Calculated properties

[r²SCAN] Mo2Ga (I4/mmm): Mo 4d PDOS per atom integrated over occupied states = 5.2, band center ε_4d − EF of occupied Mo states = -2.56 eV, Ga 4s PDOS per atom integrated over occupied states = 1.0, band center ε_4s − EF of occupied Ga states = -7.44 eV, Ga 4p PDOS per atom integrated over occupied states = 2.2, band center ε_4p − EF of occupied Ga states = -3.41 eV
[r²SCAN] V-Rh-Ir-Zn compound VRhIrZn (#25): d(log moment)/d(log volume) = 1.45, bulk modulus of elasticity = 233 GPa
[r²SCAN] Ni-Cu-Al compound NiCu₂Al₆ (#71): reflectance trough wavelength = 560 nm, reflectance at the dip minimum = 24 %
[r²SCAN] lanthanum ruthenium silicide (LaRuSi) (#129): electric field gradient (EFG) Vzz at lanthanum nuclei = -4.88 ×10²¹ V/m², η of the EFG at La = 0.00, absolute value of eQV_zz/h at the lanthanum nucleus = 24.3 MHz, frequency of the uppermost La NQR line = 5.21 MHz, electric field gradient (EFG) Vzz at ruthenium nuclei = 4.47 ×10²¹ V/m², η of the EFG at Ru = 0.00
[r²SCAN] Nb-Au compound Nb₇Au (#123): DOS(EF) (with SOC) = 0.84 per eV per atom
[r²SCAN] MnBe2 (P63/mmc): intraband plasma frequency = 1.71 eV, rms band velocity at the Fermi level = 2.33 ×10⁵ m/s, resistivity–mean free path product (ρλ) = 43.4 ×10⁻¹⁶ Ω m², smallest intraband plasma frequency = 1.51 eV, maximum Drude plasma frequency = 1.80 eV, ρλ along the most favorable axis = 41.5 ×10⁻¹⁶ Ω m²
[r²SCAN] K₂ZnAt₄O₁₂·2H₂O (#5): atomic volume = 13.3 Å³/atom
[r²SCAN+rVV10] copper scandium telluride (Cu₃ScTe₄) (#215): Cu 3d PDOS per atom integrated over occupied states = 9.7, band center ε_3d − EF of occupied Cu states = -2.53 eV, Sc 3d PDOS per atom integrated over occupied states = 1.9, band center ε_3d − EF of occupied Sc states = -1.94 eV, Te 5s PDOS per atom integrated over occupied states = 1.8, band center ε_5s − EF of occupied Te states = -10.95 eV